| Compound | Space group | Case | Theory | Remark | Result |
|---|---|---|---|---|---|
| Mo(110) bearing 5.4 terrace Cl per nm² | - | etch step *MoOCl + *Cl → MoOCl2(g) (the Mo is an adatom, and takes Cl from the terrace), surface area of 1.12 nm² per cell | transition-state theory on RPBE//r²SCAN+rVV10 | not checked against measurements; the products lie above the transition state | log10 of the rate constant of crossing the barrier in s⁻¹ (25 °C) 11.2; log10 of the rate constant of crossing the barrier in s⁻¹ (250 °C) 12.0 |
| Ru(0001) surface covered by a quarter monolayer of oxygen on hcp sites in a (2×2) pattern | - | (dimethylamino)trimethylsilane adsorbed, lateral cell area 1.01 nm², under 10 Pa of gas | transition-state theory on rev-vdW-DF2//r²SCAN+rVV10 | not checked against measurements | log10 of the equilibrium fractional coverage by the intact molecule, ignoring reactions (250 °C) -6.2 |
| reaction Ir(hfac)* + O* → Ir(CF3C(O)CC(CF3)O)* + OH* on Ir(211) | - | hfac: hexafluoroacetylacetonate | rev-vdW-DF2 | - | C-H distance in the transition state (breaking bond) 1.35 Å; H-O distance in the transition state (forming bond) 1.27 Å; magnitude of the transition state's imaginary frequency (rigid slab) 1330 cm-1; net Bader charge on the adsorbate in the transition state -1.18 e; zero-point correction to the forward barrier -0.16 eV |
| reaction MoCl4(OH)(g) + e⁻ → MoCl4⁺(g) + OH⁻(g) + e⁻ | - | - | PBE0-D3(BJ)//ωB97X-D3(BJ) | not checked against measurements | thermochemical threshold energy at 0 K 9.66 eV |
| amorphous mixed oxide of indium, gallium and zinc in the atomic proportions 4:2:3 | - | In atom (bonded to 5 O; 3.74 Å from the defect) at interstitial H (charge -1; as a hydroxyl; nearest metals Zn at 2.5 Å, In at 2.5 Å, In at 2.5 Å, In at 2.7 Å and Zn at 2.9 Å) | r²SCAN | not checked against measurements; a learned potential made the glass; it may ionize in a larger cell; metals trap two of the electrons, and in HSE06 such forms are almost never as stable as charge +1; without the cell's charged background, about 0.2 eV higher per unit of positive charge; with the core hole its sign may differ | initial-state In 1s binding-energy shift (relative to its element's mean in the defect-free film) 0.12 eV; initial-state In 1s binding-energy shift (relative to the same atom without the defect) -0.01 eV |
| gaseous SiMe2(OSiH3) | - | name: dimethyl(siloxo)silicon | ωB97M-V//ωB97X-D3(BJ) | - | change in the cation's energy on relaxing from the neutral's geometry -1.33 eV; change in the anion's energy on relaxing from the neutral's geometry -0.70 eV |
| wurtzite AlN doped with 33.3% Y on the cation sites | - | (0001) film, biaxial strain ε = 0%, one quasi-random cation arrangement in an Al32Y16N48 cell | DFT-LDA | the same calculation in r2SCAN+rVV10 missed its lab check | electromechanical coupling kt² 16.3 % |
| O3 adsorbed on the W(110)(2×1)-O surface with O in threefold hollows at 1/2 ML | - | coverage 0.88 per nm², reacted: split into 3 × O (on W), 2 O-O bonds opened | vdW-DF2 | - | shortest bond from adsorbate O to surface W 2.03 Å |
| gas-phase reaction Ti(NH2)(OMe)3 → Ti(NH2)(OMe)2 + OMe | - | - | a collision-limit estimate on ωB97M(2)//PBE0-D3(BJ) | not checked against measurements | log10 of an upper bound on the high-pressure rate constant in s⁻¹ (200 °C) -24.7; log10 of an upper bound on the high-pressure rate constant in s⁻¹ (300 °C) -17.1; log10 of an upper bound on the high-pressure rate constant in s⁻¹ (400 °C) -11.7 |
| amorphous HfO2 with 6.7×10¹⁴ OH/cm² | - | tetrakis(dimethylamido)hafnium adsorbed on a full inhibitor layer of methanesulfonic acid (bound by MeSO3H + OH* → CH3SO3* + H2O; 4.2 per nm²), less one molecule per cell,, lateral cell area 1.19 nm², under 10 Pa of gas | transition-state theory on ωB97M-V//r²SCAN+rVV10 | not checked against measurements; one patch of a glass that a learned potential made; the reference layer relaxed to a lower form; with estimated vibrations | log10 of the equilibrium fractional coverage by the intact molecule, ignoring reactions (250 °C) -6.4 |
| amorphous-phase InGaZnO4 | - | O atom (bonded to 1 In, 1 Ga and 1 Zn; 2.50 Å from the defect) at an O vacancy holding two H (charge 0; as two H on metals; the missing O was bonded to 2 In, 1 Ga and 1 Zn; nearest metals In at 2.1 Å, Zn at 2.2 Å, Ga at 2.3 Å, In at 2.6 Å and Zn at 3.0 Å) | r²SCAN | not checked against measurements; a learned potential made the glass; with the core hole its sign may differ | initial-state O 1s binding-energy shift (relative to its element's mean in the defect-free film) -0.63 eV; initial-state O 1s binding-energy shift (relative to the same atom without the defect) -0.02 eV |
| ordered Hf0.5Zr0.5O2 | No. 7 | N_{O}–C_{O} center, polar orthorhombic phase, alternating Hf and Zr (001) planes, charge state +3, at the O site coordinated by 2 Hf (2.04–2.13 Å) and 1 Zr (2.17 Å) and the O site coordinated by 2 Hf (2.13–2.25 Å) and 2 Zr (2.13–2.26 Å) | r²SCAN | such values missed their lab check | initial-state O 1s binding-energy shift from the perfect crystal (one atom 1.8 Å from the defect's centre) 2.88 eV; initial-state O 1s binding-energy shift from the perfect crystal (one atom 2.7 Å from the defect's centre, the lower in value of 2 sorts there) 0.33 eV; initial-state O 1s binding-energy shift from the perfect crystal (one atom 2.7 Å from the defect's centre, the higher in value of 2 sorts there) 0.41 eV; initial-state O 1s binding-energy shift from the perfect crystal (one atom 3.0 Å from the defect's centre) 0.50 eV; initial-state O 1s binding-energy shift from the perfect crystal (one atom 3.1 Å from the defect's centre) 0.70 eV; initial-state O 1s binding-energy shift from the perfect crystal (one atom 3.3 Å from the defect's centre, the lower in value of 2 sorts there) 0.62 eV |
| H-covered Si0.75Ge0.25(001)-(2×1) under −1.0% epitaxial strain, commensurate with Si | - | reaction Si3H8(g) + H* → SiH3* + Si2H6(g) (exchange with a surface group; the molecule's Si atom gives one of its own H atoms to the leaving group, and takes the surface's) at a surface Si atom, A = 2.36 nm² per surface cell | r²SCAN+rVV10 | not checked against measurements; one random arrangement of the alloy | adsorption energy before reaction (negative if bound) -0.43 eV; reaction energy (from the separated reactants to the separated products) -0.23 eV; reaction energy (from the separated reactants to the adsorbed products, before desorption) -0.48 eV; desorption energy of the gaseous product 0.25 eV |
| reaction of the HF2⁻ ion with GeH(SiH3)F-H (a cluster model of SiGe) in water that breaks the Ge-H bond | - | 3 additional explicit H₂O, etchant at 1 mol L⁻¹, associative reaction path | ωB97M-V/SMD//B3LYP-D4 | this method missed its lab check; no saddle was found, so a constrained structure stands in for it | electronic energy of the first transition state relative to the separated reactants (Ge-F forms) -19.1 kJ/mol |
| ψ-Au3In2 | - | r2SCAN-relaxed structure | HSE | the lattice has imaginary phonons at 295 K in one or more functionals | product ρλ of resistivity and mean free path (constant mean free path, along a) 12.1 ×10⁻¹⁶ Ω m²; product ρλ of resistivity and mean free path (constant mean free path, along c) 16.3 ×10⁻¹⁶ Ω m²; product ρλ of resistivity and mean free path (constant mean free path, from the conductivity's mean over directions) 13.3 ×10⁻¹⁶ Ω m² |
| gaseous GeH | - | name: germylidyne radical | ωB97M-V//ωB97X-D3(BJ) | not checked against measurements | vertical ionization energy 7.68 eV; adiabatic ionization energy 7.68 eV; vertical electron affinity 1.04 eV; adiabatic electron affinity 1.06 eV; anion vertical detachment energy 1.05 eV |
| a-Al2O3 with F coverage of 7.2 nm⁻² | - | Al atom (bonded to 2 C and Cl, and to F of the surface) of intact adsorbed AlMe2Cl, coverage 0.90 × 10¹⁴ cm⁻² | HSE06 ΔSCF on r²SCAN+rVV10 geometries | its lab check passed, but had no case like this; one small patch, and a learned potential made the glass; the surface is metastable, as it has a lower form; a bond of the surface opens | core-level Al 2p3/2 binding-energy shift (relative to the substrate's own line) -1.13 eV |
| the gas-phase reaction Ag(hfac)(CNMe) → Ag(hfac) + CNMe | - | CNMe: methyl isocyanide, hfac: hexafluoroacetylacetonato | a collision-limit estimate on PBE0-D3(BJ) | not checked against measurements | log10 of an upper bound on the high-pressure rate constant in s⁻¹ (200 °C) 0.3; log10 of an upper bound on the high-pressure rate constant in s⁻¹ (300 °C) 3.2; log10 of an upper bound on the high-pressure rate constant in s⁻¹ (400 °C) 5.3 |
| molybdenum cluster (n = 5) on a monolayer MoTe2 support | - | best structure from the search, no reaction with the substrate | rev-vdW-DF2 | the same calculation in r2SCAN+rVV10 missed its lab check; an atom lies within the surface; includes the cost of raising sunken adatoms to the surface | binding energy per atom against isolated adatoms (positive if bound) 0.01 eV; energy to detach one atom as an isolated adatom 1.12 eV |
| P on S's site in free-standing monolayer GeS (puckered) | - | - | HSE | such sites, shapes and spins missed their lab check | net spin moment (charge -1) 0.0 μB; distance from the P atom to its nearest neighbour, Ge (charge -1) 2.39 Å; Bader charge of the P atom (charge -1) -0.88 e |
| fcc Cu(100) covered by a random lattice gas of Cu adatoms at 0.5 monolayer coverage | - | mean over 2 configurations, 102 Å² surface unit cell | r²SCAN + Boltzmann transport | this method missed its lab check | diffuseness 1 - p of electron scattering (share of drift momentum lost, 0 if specular) 0.510; added resistivity times thickness per surface of a thick film 5.82 μΩ cm nm |
| the gas-phase dissociation InH2Ph → InH2 + Ph | - | - | ωB97M-V//ωB97X-D3(BJ) | not checked against measurements | bond dissociation energy at 0 K 3.22 eV |
| dissociative attachment process e + SiOCl → O⁻ + SiCl in the gas phase | - | - | B2GP-PLYP-D3(BJ)//ωB97X-D3(BJ) | not checked against measurements | thermochemical threshold energy at 0 K 4.22 eV |
| α-cristobalite SiO2(101) surface with 4.9 single silanol groups per nm² | - | P atom (in a molecule with no bond to the surface; bonded to 3 O and C) of intact adsorbed BuPO3H2, coverage 0.61 × 10¹⁴ cm⁻² | PBEsol ΔSCF on r²SCAN+rVV10 geometries | its lab check passed, but had no case like this | core-level P 2p3/2 binding energy (from the vacuum level of the adsorbate-free surface, calibrated to one measured line) 138.96 eV |
| attack by OH⁻(aq) on the SiON model cluster Si(OSiH3)2(NH2)-OSiH3 with rupture of the Si–O bond | - | 3 additional explicit H₂O, etchant at 1 mol L⁻¹, associative reaction path | LC-ωPBE-D3(BJ)/SMD//B3LYP-D4 | this method missed its lab check | Gibbs energy of the reactant complex relative to the separated reactants (25 °C) 41.6 kJ/mol; Gibbs energy of the first transition state relative to the separated reactants (Si-O forms, 25 °C) 53.9 kJ/mol; Gibbs energy of the intermediate relative to the separated reactants (adduct, 25 °C) 5.7 kJ/mol; Gibbs energy of the second transition state relative to the separated reactants (Si-O breaks, 25 °C) 36.0 kJ/mol; Gibbs energy of the product complex relative to the separated reactants (25 °C) -17.7 kJ/mol |
| amorphous Si3N4 with 4.3 NH2 and 4.3 NH per nm² | - | bis(cyclopentadienyl)dihydridomolybdenum adsorbed, 1.16 nm² cell, gas at 10 Pa | transition-state theory on ωB97M-V//r²SCAN+rVV10 | not checked against measurements; one patch of a glass that a learned potential made; the slab has a lower form | log10 of the equilibrium fractional coverage by the intact molecule, ignoring reactions (250 °C) -4.9 |
| product complex of the gas-phase abstraction Cu(acac)2 + OH → Cu(CH3C(O)CHC(CH2)O)(acac) + H2O | - | triplet; acac: acetylacetonate | ωB97M-V//ωB97X-D3(BJ) | not checked against measurements | enthalpy at 298 K relative to the separated reactants -122.7 kJ/mol |
| w-GaN | - | (0001)-oriented film, ε = -3% (biaxial), monodomain | r²SCAN+rVV10 | not checked against measurements | elastic constant C11 417 GPa; elastic constant C12 184 GPa; elastic constant C13 113 GPa; elastic constant C33 474 GPa; elastic constant C44 90 GPa |
| gaseous Ta(OMe)2 | - | name: dimethoxotantalum | ωB97M-V//ωB97X-D3(BJ) | a ground state's spin is unsure | Ta 5d share of the extra electron's orbital in the relaxed anion 97 %; root-mean-square radius of the extra electron's orbital in the relaxed anion 1.4 Å |
| CCHCHCHCCHCHC(a) → CHCHCHC(a) + CCHCHC(a) on the rhodium (111) surface | - | - | rev-vdW-DF2 | not checked against measurements | reaction energy (each species adsorbed separately) 0.26 eV |
| threefold-coordinated Si atom bonded to two O and one Si near the interface of SiO2 on Si0.75Ge0.25(110) strained to the in-plane lattice constant of Si | - | 1.4 Å into the amorphous SiO2 from interface 1, total charge 0, reaction: Si• + NH3 → Si-NH2 + H | r²SCAN+rVV10 | one path at one site in one model; the released atom ends up bonded, not free; an end point may not be fully relaxed; not checked against measurements | energy of the initial state relative to the neutral dangling bond alone and NH3 in the gas -0.03 eV |
| monoclinic zirconium dioxide | - | V_{O}, 4-fold Zr-coordinated O site, mean distance 2.21 Å, total magnetic moment 0 μB for q = 0 and 1 μB for q = -1 | DD-r²SCAN | from an extrapolated curve; such values missed their lab check | relaxation energy (charge -1, from the geometry of charge 0) 0.66 eV; Huang Rhys factor (charge -1, from the geometry of charge 0) 14 |